First-principles data

According to r2SCAN+rVV10, clean AlN(10-10) with adsorbed BF<sub>3</sub> (undissociated, 1.08 molecules/nm²) (remark: at best metastable, as a reacted form is lower in r2SCAN+rVV10; a bond of the surface opens) has a Bader charge on the adsorbate (net, positive for electron loss) of -0.19 e and a vacuum level shift ΔE<sub>vac</sub> due to adsorption of 0.71 eV.

According to r2SCAN+rVV10, SiHCl<sub>3</sub>-adsorbed hydroxylated wurtzite ZnO(0001) slab with 5.6 bridging OH/nm² (undissociated, 0.92 molecules/nm²) (remark: the slab has an unscreened polarization field; at best metastable, as a reacted form is lower in r2SCAN+rVV10; a bond of the surface opens) has a Bader charge on the adsorbate (net, positive for electron loss) of 0.02 e and a vacuum level shift ΔE<sub>vac</sub> due to adsorption of 1.64 eV.

At the rev-vdW-DF2 level, Mo((CH3)3CN)2(N(CH3)2)2 adsorbed on Mo(321) precovered with 1.8 (CH3)3CN per nm² (cell cross-section 1.67 nm^2) (remark: it may split as it lands) shows a Bader charge on the adsorbate (net) of -0.74 e, a Δφ on adsorption of -0.55 eV and a highest-frequency harmonic mode of the adsorbate of 3057 cm^-1.

According to rev-vdW-DF2, iodine adatom on Al-terminated Al<sub>3</sub>Ta(110) bearing 6.5 preadsorbed iodine atoms per square nanometre (cell cross-section 1.4 nm^2) (remark: the layer rearranges into a higher form than its reference, and a lower one may exist; an adsorbed state may be short-lived; the layer has a lower arrangement that the search missed) has a Bader charge on the adsorbate (net) of -0.57 e, a Δφ on adsorption of -0.09 eV and a highest-frequency harmonic mode of the adsorbate of 107 cm^-1.

According to rev-vdW-DF2, H<sub>2</sub>O adsorbed on Ir(211) already carrying 12.8 F adatoms per square nanometre (cell cross-section 1.09 nm^2) (remark: the layer rearranges into a higher form than its reference, and a lower one may exist) has a Bader charge on the adsorbate (net) of 0.22 e, a Δφ on adsorption of 0.18 eV and a highest-frequency harmonic mode of the adsorbate of 3152 cm^-1.

According to r2SCAN+rVV10, CF<sub>2</sub> on the bare (110) surface of rutile GeO<sub>2</sub> (undissociated, 0.93 molecules/nm²) has a Bader charge on the adsorbate (net, positive for electron loss) of 0.12 e and a vacuum level shift ΔE<sub>vac</sub> due to adsorption of -0.02 eV.

According to rev-vdW-DF2, CH4 adsorbed on Al-terminated γ-TiAl(110) precovered with 4.4 Al(CH3) per nm² (cell cross-section 1.37 nm^2) has a Bader charge on the adsorbate (net) of -0.02 e, a Δφ on adsorption of -0.02 eV and a highest-frequency harmonic mode of the adsorbate of 3063 cm^-1.

According to rev-vdW-DF2, an adsorbed I atom on the Si-terminated Mo<sub>3</sub>Si(110) surface precovered with 7.4 Br atoms/nm² (cell cross-section 1.35 nm^2) (remark: the layer rearranges into a higher form than its reference, and a lower one may exist) has a Bader charge on the adsorbate (net) of -0.27 e, a Δφ on adsorption of -0.05 eV and a highest-frequency harmonic mode of the adsorbate of 126 cm^-1.